## Mn$_{2}$Fe$_{3}$Ni$_{7}$ in F222
r2SCAN results
density of states within about 0.4 eV of the Fermi level: 0.620 states/eV per atom
spin polarisation near the Fermi level: -51.51 %
largest spin moment on one atom: 3.591 μB

## Cs5AuAs2 in R-3m
PET-OMat-S (machine-learned potential) results
bulk modulus: 14 GPa

## VAu$_{6}$Ag in P4/mmm, Va$_\text{Au}$ (q = 0) defect (next to 8 Au and 4 V), 32-atom host supercell
PBEsol+DMFT results
largest lasting moment of a d shell in the paramagnet: 3.229 μB
largest instantaneous moment of a d shell: 3.403 μB

## Au$_{2}$PdSn in I$\bar{4}$m2
PBEsol results
volume: 17 Å³/atom

## HfCrRuAl in F-43m
r²SCAN+rVV10 results
largest spin moment on one atom: 3.179 μB

## Ti$_{2}$Mo(001) in I4/mmm, slab thickness = 9.4 Å
r2SCAN results
work function: 3.4 eV

## CdHg$_{2}$ZnTe$_{4}$ in R3m, Hg$_\text{Zn}$ (q = 0) defect, 32-atom host supercell
HSE06 results
calculated widest gap near the Fermi level: 0.521 eV
calculated gap between filled and empty levels: 0.521 eV

## MgCdZnS$_{3}$ in C2
HSE06 results
calculated widest gap near the Fermi level: 3.084 eV
calculated gap between filled and empty levels: 3.084 eV

## Ga$_{2}$Al$_{3}$P$_{3}$Sb$_{2}$(010) in Imm2, slab thickness = 10.1 Å
HSE06 results
surface energy: 0.8 J/m2

## Pt5Al in C2/m, Zn substituting for Pt (site 2 of 3), 1 in 30
HSE06 results
substitution energy: -1.1 eV

## Mg$_{2}$ZrTiO$_{6}$ in R3
PBEsol+U results
remark: doubtful
hole mass (harmonic mean over directions): 2.795 m_e

## WPt$_{5}$Cu$_{4}$(101) in P4/mmm, slab thickness = 10.9 Å
PET-OMat-S (machine-learned potential) results
surface energy: 1.9 J/m2